HfO8TiZr2 (I-4, #82) (uniaxial strain ∥ [001]: +1%) was studied in PBE, where its hole conductivity effective mass (directional harmonic mean) equals 1.589 mₑ.
tungsten difluoride dioxide (Pmc21, #26) ((100) in-plane biaxial strain of -1%) was studied in LDA, where its hole conductivity effective mass (directional harmonic mean) equals 1.541 mₑ, its strain energy equals 3.083 meV/atom and its mean in-plane stress σ∥ (positive = tensile) equals -2.805 GPa.
Within PBE, MgO5Zn4 (Cm, #8) ((100) plane strained biaxially by +2%, remaining dimensions unchanged) is found to have a hole conductivity effective mass (directional harmonic mean) of 0.538 mₑ, a strain energy of 8.219 meV/atom and a mean in-plane stress σ∥ (positive = tensile) of 5.368 GPa.
Sn2ZrTiO6 (P4mm) was studied in PBE, where its hole conductivity effective mass (directional harmonic mean) equals 0.535 mₑ.
Ba2O6TiZr (P4/mmm, #123) ([001]–[100] shear strain: +2.25%) was studied in PBEsol (remark: doubtful), where its hole conductivity effective mass (directional harmonic mean) equals 1.266 mₑ.
Within LDA, Tl2BiAsSnS6 (P3) is found to have a hole conductivity effective mass (directional harmonic mean) of 0.866 mₑ.
HfS4Ti (Pmmn, #59) was studied in PBE, where its hole conductivity effective mass (directional harmonic mean) equals 0.348 mₑ.
Within PBEsol, BiCsF4 (R-3m, #166) (under an applied pressure of 3 GPa) is found to have a hole conductivity effective mass (directional harmonic mean) of 1.703 mₑ.